Calculated properties

We ran r2SCAN on Al4P3Sb (space group Amm2) (remark: without LO-TO splitting) and found that its top optical phonon is 431 cm-1.

We ran r2SCAN on Au4Ag3 (space group #139) (remark: without LO-TO splitting) and found that its top optical phonon is 157 cm-1.

We ran PET-MAD-S 1.6 (machine-learned potential) on Li3OI (space group #221) and found that its longitudinal speed of sound in a polycrystal is 4.719 km/s, its transverse speed of sound in a polycrystal is 2.724 km/s and its elastic Debye temperature is 372.4 K.

We ran PBEsol on Ag4CuIn (space group #156) (remark: without LO-TO splitting) and found that its top optical phonon is 200 cm-1.

We ran r2SCAN+rVV10 on Sr2PbSnO6 (space group #14) and found that its volume is 14 Å³/atom.

When Sc2SnSiO7 (space group #8) is calculated with HSE06, the computed band gap is 5.9 eV.

We ran LDA on Cd4HgS4Te (space group #44) ((001) biaxial strain, ε = -1%) and found that its energy relative to the unstrained cell is 0.816 meV/atom and its mean in-plane stress, positive in tension is -0.502 GPa.

We ran r2SCAN on FrNa3I4 (space group #65) and found that its energy of formation is -1.6 eV/atom.

When Al6P5As (space group P-4m2) (+1.6% uniaxial strain along [001]) is calculated with RS-DDH, the computed band gap is 2.0 eV.

When BiP3 (space group #146) is calculated with QSGW, the computed band gap is 1.2 eV.

We ran r2SCAN+D3(BJ)-ATM on Ba2ZnO2Cl2 (space group #12) and found that its mean electron mass is 0.47 m_e.

When Hf2TaV3C4 (space group #5) is calculated with LDA, the computed band gap is 0.0 eV.

When ZnMoN2 (space group #186) is calculated with PET-OMat-S (machine-learned potential), the volume is 11 Å³/atom.

When MgS (space group #160) is calculated with SG4, the lowest optical phonon at the zone centre (negative if imaginary) is 71.10 cm⁻¹, the mean electronic relative permittivity is 4.144, the long-wavelength refractive index (mean over directions) is 2.036 and the birefringence (extraordinary less ordinary index) is 0.020. When MgS (Fm-3m) is measured, the refractive index is 2.271 (at 589 nm, 298 K). When MgS (rock-salt, Fm-3m) is measured, the electronic permittivity is 5.11.

We ran PBEsol on ordered In0.5Al0.5N (space group #156) and found that its mean electron mass is 0.14 m_e.

We ran PET-MAD-S 1.6 (machine-learned potential) on TlInSeI6 (space group I-4) and found that its volume is 39 Å³/atom.

When MgScIrRh (space group F-43m) is calculated with HSE12s, the computed band gap is 0.0 eV.

When LaSc3InN5 (space group Imm2) is calculated with PBEsol (remark: without LO-TO splitting), the top optical phonon is 571 cm-1.

We ran SOGGA on Ir7Sn (space group Fm-3m) and found that its energy of formation is 0.0 eV/atom.

We ran r2SCAN-L on Zr3Ag (space group #223) (at the lattice parameters of Zr3Zn) and found that its density of states within about 0.2 eV of the Fermi level is 1.291 states/eV per atom.

We ran r2SCAN on TaV2N3 (space group #186) and found that its energy of formation is -0.9 eV/atom.

We ran PBEsol on SrCa2As2 (space group #164) ((0001) biaxial strain, ε_∥ = +2.4%, ε_⊥ = 0) and found that its computed smallest direct gap is 1.447 eV.

When ZnGeIn4O8 (space group #160) is calculated with SevenNet-l3i5 (machine-learned potential), the shear modulus (Hill average) is 41.91 GPa, the Young's modulus (Hill average) is 113.3 GPa, the elastic constant C11 is 202.0 GPa, the elastic constant C12 is 106.7 GPa, the elastic constant C13 is 94.89 GPa and the elastic constant C33 is 161.2 GPa.

We ran AM05 on NaGeP (space group #186) and found that its mean electron mass is 0.27 m_e.